DFT results

CsBaSrO6I (R3); r2SCAN meta-GGA; C44: 17.06 GPa; highest Γ-point phonon frequency of the simulation cell: 695.7 cm-1; energy of mixing ΔE_mix (reference states: CsSr2O6I and CsBa2O6I, both in space group R3): -0.269 meV atom⁻¹; Poisson's ratio (Voigt–Reuss–Hill average): 0.307; longitudinal sound velocity vl (polycrystalline): 4.067 km/s; transverse acoustic velocity vT in polycrystalline form: 2.146 km/s
MgSnN2 (magnesium tin nitride) (I-42d); PET-MAD-S 1.6 (machine-learned potential); C44: 105.9 GPa; Poisson's ratio (Voigt–Reuss–Hill average): 0.281; longitudinal sound velocity vl (polycrystalline): 6.595 km/s; transverse acoustic velocity vT in polycrystalline form: 3.641 km/s; θD from elastic constants: 501.1 K
Sr2AuP (Fm-3m); BLYP; C44: 19.02 GPa; Poisson's ratio (Voigt–Reuss–Hill average): 0.259; longitudinal sound velocity vl (polycrystalline): 3.772 km/s; transverse acoustic velocity vT in polycrystalline form: 2.151 km/s; θD from elastic constants: 233.9 K
Ni2AgSb (Fm-3m); DFT (PBEsol); C44: 58.58 GPa; orientationally averaged unscreened plasma frequency: 6.052 eV; direction-averaged resistivity scaling figure of merit (ρ0λ): 8.170 10⁻¹⁶ Ω m²; Poisson's ratio (Voigt–Reuss–Hill average): 0.403; longitudinal sound velocity vl (polycrystalline): 4.435 km/s; transverse acoustic velocity vT in polycrystalline form: 1.785 km/s
ZrTa2W (P4/mmm); PET-OMat-S (machine-learned potential); C44: 35.31 GPa; Poisson's ratio (Voigt–Reuss–Hill average): 0.376; longitudinal sound velocity vl (polycrystalline): 3.838 km/s; transverse acoustic velocity vT in polycrystalline form: 1.711 km/s; θD from elastic constants: 215.8 K
BeAg2SnS4 (I-42m); PET-OMat-S (machine-learned potential); C44: 30.06 GPa; Poisson's ratio (Voigt–Reuss–Hill average): 0.324; longitudinal sound velocity vl (polycrystalline): 4.469 km/s; transverse acoustic velocity vT in polycrystalline form: 2.281 km/s; θD from elastic constants: 273.5 K
Lu2RhNi3 (R-3m); PET-OMat-S (machine-learned potential); C44: 49.31 GPa; Poisson's ratio (Voigt–Reuss–Hill average): 0.330; longitudinal sound velocity vl (polycrystalline): 4.226 km/s; transverse acoustic velocity vT in polycrystalline form: 2.127 km/s; θD from elastic constants: 286.1 K
TiAg2 (P6/mmm); MACE-MPA-0 (machine-learned potential); C44: 16.17 GPa; Poisson's ratio (Voigt–Reuss–Hill average): 0.345; longitudinal sound velocity vl (polycrystalline): 3.933 km/s; transverse acoustic velocity vT in polycrystalline form: 1.914 km/s; θD from elastic constants: 246.7 K
LiTiPdGa (F-43m); DFT (PBEsol); C44: 112.6 GPa; Poisson's ratio (Voigt–Reuss–Hill average): 0.275; longitudinal sound velocity vl (polycrystalline): 5.667 km/s; transverse acoustic velocity vT in polycrystalline form: 3.158 km/s; θD from elastic constants: 435.6 K
AuSnAs (P3m1); PET-OMAD-S (machine-learned potential); C44: 46.71 GPa; Poisson's ratio (Voigt–Reuss–Hill average): 0.372; longitudinal sound velocity vl (polycrystalline): 3.249 km/s; transverse acoustic velocity vT in polycrystalline form: 1.465 km/s; θD from elastic constants: 177.3 K
Co2Pt2NiAl (P4mm); MACE-MPA-0 (machine-learned potential); C44: 124.3 GPa; Poisson's ratio (Voigt–Reuss–Hill average): 0.306; longitudinal sound velocity vl (polycrystalline): 4.944 km/s; transverse acoustic velocity vT in polycrystalline form: 2.613 km/s; θD from elastic constants: 370.2 K
K2SCl6 (Fm-3m); DFT (PBEsol); C44: 10.87 GPa; Poisson's ratio (Voigt–Reuss–Hill average): 0.269; longitudinal sound velocity vl (polycrystalline): 3.424 km/s; transverse acoustic velocity vT in polycrystalline form: 1.924 km/s; θD from elastic constants: 218.2 K
Mn5Fe (P-62m); MACE-MPA-0 (machine-learned potential); C44: 58.72 GPa; Poisson's ratio (Voigt–Reuss–Hill average): 0.345; longitudinal sound velocity vl (polycrystalline): 6.361 km/s; transverse acoustic velocity vT in polycrystalline form: 3.091 km/s; θD from elastic constants: 468.1 K
Nb2CSb MAX phase; MACE-MPA-0 (machine-learned potential); C44: 90.33 GPa; Poisson's ratio (Voigt–Reuss–Hill average): 0.323; longitudinal sound velocity vl (polycrystalline): 6.027 km/s; transverse acoustic velocity vT in polycrystalline form: 3.080 km/s; θD from elastic constants: 406.8 K
TiNiCuAl (F-43m); optB86b-vdW; C44: 102.1 GPa; Poisson's ratio (Voigt–Reuss–Hill average): 0.320; longitudinal sound velocity vl (polycrystalline): 6.193 km/s; transverse acoustic velocity vT in polycrystalline form: 3.188 km/s; θD from elastic constants: 452.2 K
Ta2V3Mo (R-3m); SevenNet-0 (machine-learned potential); C44: 42.99 GPa; Poisson's ratio (Voigt–Reuss–Hill average): 0.402; longitudinal sound velocity vl (polycrystalline): 5.037 km/s; transverse acoustic velocity vT in polycrystalline form: 2.036 km/s; θD from elastic constants: 274.5 K